Calculated properties

[ωB97M-V//ωB97X-D3(BJ)] e + MgF(OH) → OH + MgF+ + 2e (dissociative ionization, gas phase) (remark: not checked against measurements): thermochemical threshold at 0 K = 12.42 eV
[CCSD(T)//ωB97X-D3(BJ)] gas-phase dissociative ionization e⁻ + SiH2(PMe3) → SiH(PMe3) + H⁺ + 2 e⁻ (remark: not checked against measurements): thermochemical threshold at 0 K = 16.82 eV
[B2GP-PLYP-D3(BJ)//ωB97X-D3(BJ)] the gas-phase dissociative ionization e⁻ + BF3(OH2) → BF2(OH2) + F⁺ + 2 e⁻ (remark: not checked against measurements): thermochemical threshold at 0 K = 24.70 eV
[ωB97M-V//ωB97X-D3(BJ)] capture of a free electron by vapor-phase Zn(NCO)2 with dissociation to Zn(NCO)⁻ + NCO (remark: not checked against measurements): thermochemical threshold at 0 K = 2.13 eV
[ωB97M-V//ωB97X-D3(BJ)] loss of neutral Al(OAc)2 on electron ionization of gaseous Al(OAc)3 to leave a rearranged OAc⁺ cation and 2 free electrons (remark: not checked against measurements): thermochemical threshold at 0 K = 13.81 eV
[B2GP-PLYP-D3(BJ)//ωB97X-D3(BJ)] gas-phase ion-pair formation e⁻ + GaMe(OH)2 → Ga(OH)2⁻ + CH3⁺ + e⁻ (remark: not checked against measurements): thermochemical threshold at 0 K = 10.96 eV
[PBE0-D3(BJ)//ωB97X-D3(BJ)] dissociative electron attachment to gas-phase AlF(OH) yielding F⁻ and Al(OH) (remark: not checked against measurements): thermochemical threshold at 0 K = 1.38 eV
[PBE0-D3(BJ)//ωB97X-D3(BJ)] gas-phase dissociative ionization e⁻ + Zr(CF3)(OMe)3 → Zr(CF3)(OMe)2⁺ (rearranged) + OCH3 + 2 e⁻ (remark: not checked against measurements): thermochemical threshold at 0 K = 10.00 eV
[r2SCAN-D4//ωB97X-D3(BJ)] the gas-phase dissociative ionization e⁻ + SiCl3(NH3) → SiCl3⁺ + NH3 + 2 e⁻ (remark: not checked against measurements): thermochemical threshold at 0 K = 8.33 eV
[ωB97M-V//ωB97X-D3(BJ)] e + Co(SiCl3)(CO)4 → SiCl3 + Co(CO)4+ + 2e (dissociative ionization, gas phase) (remark: not checked against measurements; the double hybrid and the other functionals disagree; a ground state's spin is unsure): thermochemical threshold at 0 K = 9.57 eV
[PBE0-D3(BJ)//ωB97X-D3(BJ)] the gas-phase ion-pair formation e⁻ + TaCl4(NEtMe) → TaCl4⁻ + NEtMe⁺ (rearranged) + e⁻ (remark: not checked against measurements; a ground state's spin is unsure): thermochemical threshold at 0 K = 6.67 eV
[PBE0-D3(BJ)//ωB97X-D3(BJ)] gas-phase dissociative ionization e⁻ + SiMe2(OH)2 → SiMe2(OH) + OH⁺ + 2 e⁻ (remark: not checked against measurements): thermochemical threshold at 0 K = 18.45 eV
[r2SCAN-D4//ωB97X-D3(BJ)] reaction RuO2F(g) + e⁻ → RuOF⁺(g) + O(g) + 2e⁻ (remark: not checked against measurements): thermochemical threshold at 0 K = 14.57 eV
[CCSD(T)//ωB97X-D3(BJ)] dissociative electron attachment to gas-phase TiOI yielding O⁻ and TiI (remark: not checked against measurements; some of this molecule's thresholds have a large triples correction): thermochemical threshold at 0 K = 5.94 eV
[ωB97M-V//ωB97X-D3(BJ)] the gas-phase ion-pair formation e⁻ + InH2(OH2) → InH(OH2)⁺ + H⁻ + e⁻ (remark: not checked against measurements): thermochemical threshold at 0 K = 7.99 eV
[B2GP-PLYP-D3(BJ)//ωB97X-D3(BJ)] ZrH2⁻ formation by electron attachment to gas-phase ZrH2F with loss of a neutral fluorine atom (remark: not checked against measurements; spin-contaminated): thermochemical threshold at 0 K = 6.36 eV
[r2SCAN-D4//ωB97X-D3(BJ)] the gas-phase dissociative ionization e⁻ + GaCl2(NMe3) → GaCl(NMe3) + Cl⁺ + 2 e⁻ (remark: not checked against measurements): thermochemical threshold at 0 K = 15.90 eV
[ωB97M-V//ωB97X-D3(BJ)] the gas-phase dissociative ionization e⁻ + TeO → Te⁺ + O + 2 e⁻ (remark: not checked against measurements): thermochemical threshold at 0 K = 12.56 eV
[B2GP-PLYP-D3(BJ)//ωB97X-D3(BJ)] gas-phase dissociative ionization e⁻ + AlMe(SiH3) → AlMe + SiH3⁺ + 2 e⁻ (remark: not checked against measurements): thermochemical threshold at 0 K = 9.48 eV
[ωB97M-V//ωB97X-D3(BJ)] reaction Si2H3(g) + e⁻ → SiH2Si⁺(g) + H(g) + 2e⁻, parent molecule: disilenyl radical (remark: not checked against measurements): thermochemical threshold at 0 K = 10.46 eV
[ωB97M-V//ωB97X-D3(BJ)] the gas-phase ion-pair formation e⁻ + ZrHCl → ZrCl⁺ + H⁻ + e⁻ (remark: not checked against measurements): thermochemical threshold at 0 K = 8.89 eV
[ωB97M-V//ωB97X-D3(BJ)] the gas-phase dissociative ionization e⁻ + AlF → Al⁺ + F + 2 e⁻ (remark: not checked against measurements): thermochemical threshold at 0 K = 12.67 eV
[r2SCAN-D4//ωB97X-D3(BJ)] polar dissociation of an isolated Te(CF3)Cl molecule to TeCl⁻ and CF3⁺ by electron impact (remark: not checked against measurements): thermochemical threshold at 0 K = 8.81 eV
[B2GP-PLYP-D3(BJ)//ωB97X-D3(BJ)] gas-phase dissociative electron attachment e⁻ + GeCl(OEt) → Ge(OEt) + Cl⁻ (remark: not checked against measurements): thermochemical threshold at 0 K = 0.77 eV